Within PBEsol ΔSCF on r2SCAN+rVV10 geometries, a Ru atom (bonded to 4 O, and to 2 Al and 2 Ru of the surface) of intact adsorbed RuO4 on clean (110) surface of RuAl (θ = 1.00 nm⁻²) (remark: not checked against measurements; partly dissociated, with a bond stretched by over 18%; at best metastable, as a reacted form is lower; less sure for a transition metal in a compound) is found to have a Ru 3d5/2 binding energy shift relative to Ru bonded to 4 O in gas-phase RuO₄, with the work function of the adsorbate-free surface added of -10.50 eV.
Within r²SCAN, SnO₂ (P42/mnm) with a substitutional sulfur concentration of 1.7×10²¹ cm⁻³ (3.12% of the oxygen positions) (periodic array of neutral dopants, at the undoped r2SCAN lattice, site symmetry m, no spin-orbit coupling) (remark: not checked against measurements; another form is close in energy, and other methods may prefer it) is found to have a number of free carriers each dopant contributes to the host bands of 0.00.
the reaction Ru(acac)2(CO)2* → Ru(CH3C(O)CHC(CH2)O)(acac)(CO)2* + H* on Ru(0001) precovered with 15.7 Si per nm² (1.59 nm² cell, acac: acetylacetonate) was studied in RPBE//rev-vdW-DF2 (remark: the search may have missed a lower arrangement of the layer; the barrier may be too low, as DFT didn't follow the whole path; the reactant is unbound in this method, so this means little), where its forward activation barrier from the adsorbed reactant equals 0.99 eV.
An O atom (bonded to 1 In, 1 Ga and 2 Zn; 2.90 Å from the defect) at an O vacancy holding one H (charge +1; as H on metal; the missing O was bonded to 3 Ga; nearest metals Ga at 1.6 Å, Ga at 2.1 Å, Ga at 2.7 Å, Ga at 2.8 Å and In at 3.3 Å) in a-InGaZnO₄ model prepared by cooling at 3 K/ps was studied in HSE06 on r2SCAN geometries (remark: such values missed their lab check; a learned potential made the glass; includes a lasting rearrangement of the glass), where its ¹⁷O quadrupole coupling constant (C_Q) equals -2.67 MHz.
A Hf atom (in C8H25HfN4; bonded to 4 N, and to 2 O of the surface) of reacted Hf(NMe2)4 (turned into C8H25HfN4 (with H from the slab, on Hf and O)) on hydroxylated monoclinic HfO₂(001) surface (7.6 bridging OH/nm²) (θ = 0.95 nm⁻²) was studied in r2SCAN on r2SCAN+rVV10 geometries (remark: other products may be lower), where its ground-state Bader charge of Hf equals 2.50 e, its Bader charge on Hf in the core-hole state, including the charge of the hole equals 2.52 e and its extra electrons in the adsorbate's Bader volumes with the core hole relative to the ground state (overestimate of charge transfer) equals 0.25.
Within scalar-relativistic ωB97M-V, the isolated neutral Tl–Bi diatomic system (pair energy minus the sum of the isolated-atom energies, lowest state found) (remark: not checked against measurements) is found to have an E_int at R = 0.45 Å of 8601.0 eV, an E_int at R = 0.5 Å of 6042.5 eV, an E_int at R = 0.6 Å of 3250.3 eV, an E_int at R = 0.7 Å of 1878.6 eV, an E_int at R = 0.8 Å of 1127.5 eV and an E_int at R = 0.9 Å of 699.5 eV.
A Zn atom (neighbours O at 1.93, 1.96 and 2.00 Å; H at 1.72 Å; nearest metal Zn at 2.65 Å; 1.72 Å from the defect) at interstitial H (charge -1; as H on metal; nearest metals Zn at 1.7 Å, Zn at 1.9 Å, Zn at 2.3 Å, Zn at 2.6 Å and Zn at 3.1 Å) in amorphous In-Zn mixed oxide with a molar In-to-Zn ratio of 1:5 was studied in HSE06 ΔSCF on r2SCAN geometries (remark: not checked against measurements; a learned potential made the glass; usually not the lowest form at this charge; without the cell's charged background, about 0.2 eV higher per unit of positive charge), where its Zn 2p binding energy relative to the average for zinc in the defect-free film equals 0.27 eV.
Within r²SCAN, V_O + F near the interface of a-Al₂O₃ on a-InGaZnO₄ (within non-crystalline InGaZnO₄, 0.7 Å from interface no. 2) (remark: one site in one model; a lower structure may be missing; not checked against measurements) is found to have an energy released on binding a free F atom, with the Fermi level at the valence-band maximum of amorphous InGaZnO₄ of 4.47 eV, a binding energy of F relative to a free F atom (positive if bound), Fermi level at midgap of amorphous InGaZnO₄ of 5.22 eV and an energy released on binding a free F atom, with the Fermi level at the conduction-band minimum of amorphous InGaZnO₄ of 5.98 eV.
Within CCSD(T)//ωB97X-D3(BJ), the gas-phase dissociation RuCl2Br → RuClBr + Cl (remark: not checked against measurements) is found to have a bond dissociation energy at 0 K of 2.44 eV.
the elementary step SiClN(CH₃)₂* → N(CH₃)₂* + SiCl* on Si-terminated IrSi(011) (b < a < c setting) was studied in optB88-vdW//rev-vdW-DF2 (remark: not checked against measurements), where its reaction energy relative to isolated adsorbed species, without coadsorbate interactions equals 0.71 eV.
Within transition-state theory on optB88-vdW//r2SCAN+rVV10, the reaction MoCp2H2 → C10H11Mo* + H* (by C-H scission; MoCp2H2 = bis(cyclopentadienyl)dihydridomolybdenum) at a full inhibitor layer of acetic acid (bound by AcOH → C2H3O2* + ½ H2; 7.4 per nm²) on bare W(110) (1.48 nm² cell, gas at 10 Pa) (remark: not checked against measurements; from a constrained structure, not a true saddle; the final products' energy is unknown; with estimated vibrations) is found to have a log10 of the net turnover frequency in s⁻¹ at 150 °C, neglecting competing reactions of -87.8, a log10 of the net turnover frequency in s⁻¹ at 250 °C, neglecting competing reactions of -71.2 and a log10 of the net turnover frequency in s⁻¹ at 350 °C, neglecting competing reactions of -59.9.
Within DD-PBE0, O at an interstitial site in amorphous In-Zn oxide (In:Zn = 1:3 at. ratio) (site optimized at q = 0 to a peroxide unit, with Zn neighbors 1.98, 2.04 and 2.42 Å from one O and 1.98 and 2.04 Å from the other) (remark: a learned potential made the glass; not checked against measurements, and a related check on crystals missed; a single hole may be bound too weakly; one site in one model) is found to have an effective correlation energy U of -1.56 eV.
The reaction 1/2 H2(g) → H(surface) on Si(110), with one H on each top Si atom, after adsorbing 1.6 H per nm² (1.25 nm² cell) was studied in HSE06//r2SCAN+rVV10 (remark: r2SCAN+rVV10 missed its lab check on metals; a rebuilt layer, which a real surface needn't reach), where its mean energy change of the reaction on going from zero to this coverage equals 0.21 eV.
An O atom (neighbours Ga at 1.80 Å (which has 4 O), Ga at 1.89 Å (5 O), Ga at 1.94 Å (3 O); 3.1 Å from the defect) at an O vacancy holding one H (charge -1; as H on metal; the missing O was bonded to 2 Ga and 2 Zn; nearest metals Ga at 1.5 Å, Ga at 1.6 Å, Zn at 1.9 Å, Zn at 2.4 Å and Zn at 2.9 Å) in amorphous Ga-Zn mixed oxide with a molar Ga-to-Zn ratio of 1:1 was studied in r2SCAN ΔSCF (remark: not checked against measurements; a learned potential made the glass; metals trap two of the electrons, and in HSE06 such forms are almost never as stable as charge +1; without the cell's charged background, about 0.2 eV higher per unit of positive charge), where its O 1s binding energy relative to the average for oxygen in the defect-free film equals -0.68 eV.
Within r²SCAN, an In atom (bonded to 6 O; 3.56 Å from the defect) at an O vacancy holding one H (charge -1; as H on metal; the missing O was bonded to 3 In and 1 Zn; nearest metals Zn at 1.9 Å, In at 2.2 Å, In at 2.6 Å, In at 3.1 Å and Zn at 3.7 Å) in In-Ga-Zn oxide (amorphous, 1:1:2 metal atomic ratio) (remark: not checked against measurements; a learned potential made the glass; metals trap two of the electrons, and in HSE06 such forms are almost never as stable as charge +1; includes a lasting rearrangement of the glass; without the cell's charged background, about 0.2 eV higher per unit of positive charge; with the core hole its sign may differ) is found to have an initial-state indium 1s core-electron binding energy minus its mean value in the film without defects of -0.14 eV and an initial-state In 1s core-level binding energy shift relative to the same atom in the defect-free structure of 0.04 eV.
ClF₃ on fluorinated r-TiO₂(110) with terminal and bridging F densities of 5.2 and 5.2 nm⁻² (molecular adsorption, coverage 0.87 nm⁻²) was studied in RPBE-D3//r2SCAN+rVV10 (remark: not checked against measurements; depends on the slab's thickness; the surface is metastable, as it has a lower form), where its adsorption energy, negative when adsorption is favourable equals -0.18 eV.